Calculated properties

r2SCAN run on amorphous InGaZnO4 generated with a cooling rate of 270 K/ps, Zn atom (bonded to 4 O; 2.46 Å from the defect) at interstitial H (charge -1; as H on metal; nearest metals Ga at 1.6 Å, Zn at 2.3 Å, Zn at 2.5 Å, In at 3.1 Å and Ga at 3.1 Å) (remark: not checked against measurements; a learned potential made the glass; usually not the lowest form at this charge; without the cell's charged background, about 0.2 eV higher per unit of positive charge; with the core hole its sign may differ) finished: initial-state contribution to the Zn 1s binding energy shift from the average over Zn atoms in the defect-free film = 0.09 eV, Zn 1s BE shift (initial state only, same atom, defective minus pristine) = 0.08 eV